When gaseous InMe2(SiH3)⁻ (doublet, anion of: dimethyl(silyl)indium) is calculated with ωB97X-D3(BJ), the zero point energy (ZPE) is 2.530 eV. We ran HSE06 on wurtzite GaN with Zn on 4.17% of the cation sites and Si on 4.17% of the cation sites (stress-free, one quasi-random Ga44Zn2Si2N48 cell) (remark: not checked against measurements) and found that its stiffened longitudinal acoustic velocity along c is 8.23 km/s. We ran ωB97M-V//ωB97X-D3(BJ) on gaseous SnS2 (name: tin disulfide) and found that its sulfur 3p content of the orbital containing the added electron in the relaxed negative ion is 57 %, its tin 5p content of the orbital containing the added electron in the relaxed negative ion is 20 %, its tin 5s content of the orbital containing the added electron in the relaxed negative ion is 18 %, its added-electron orbital character not attributable to occupied free-atom shells (geometry-optimized anion) is 6 % and its rms radius of the added electron's orbital at the anion equilibrium geometry is 2.3 Å. We ran LAK on r²SCAN geometries on SnO₂ (space group P42/mnm) with 2.08% of the Sn atoms replaced by Ta (5.7×10²⁰ cm⁻³) (periodic array of neutral dopants, at the undoped r2SCAN lattice, no spin-orbit coupling) (remark: not checked against measurements) and found that its Fermi level relative to the conduction band minimum in the rigid-band model of the undoped host with the same number of electrons is 0.861 eV and its DOS at the Fermi level in the rigid-band approximation (undoped host, same electron density) is 1.2e+21 per eV per cm³. We ran r2SCAN on wurtzite Al0.75Sc0.25N with Ge on 18.8% of the cation sites and compensating vacancies on 6.25% of the cation sites (stress-free, one quasi-random Al24Sc12Ge9N48 cell, uniform polarization reversal through the layered hexagonal structure) (remark: the same calculation in r2SCAN+rVV10 missed its lab check; real films switch at far lower fields) and found that its homogeneous-switching coercive field from the path's steepest slope, forward is 21.2 MV/cm and its intrinsic Ec from the steepest slope of the path (backward) is 22.6 MV/cm. When Hg on Ga's site in InGaZnO4 (P2/m) (with its cations ordered, net spin 1 μB at charge 0 and 0 μB at charge -1) is calculated with HSE06 (remark: such values missed their lab check), the emission FWHM at 0 K for electron capture in charge state 0 is 0.46 eV. When Al on Si's site next to a vacancy of N in beta-Si3N4 (P63/m) (charge -1, spin 1/2, on the N site with 3 Si at a mean 1.73 Å, about Cs symmetry, nucleus: Si with 3 N at 1.76 to 1.78 Å, with the most spin) is calculated with HSE06, the atomic spin population (Voronoi partitioning) is 0.302 electrons, the atomic s spin population ρs (PAW sphere) is 0.078 electrons, the integrated p spin density inside the atomic PAW sphere is 0.098 electrons and the d contribution to the site's PAW-sphere spin magnetisation is 0.006 electrons. We ran r²SCAN+rVV10 on the reaction F(g) → F(surface) on initially unpassivated aluminum (111) surface with fluorine adsorbed to an areal density of 29.0 atoms/nm² (0.83 nm² cell) (remark: this method missed its lab check; a rebuilt layer, which a real surface needn't reach) and found that its average reaction energy from zero to this coverage is -5.82 eV.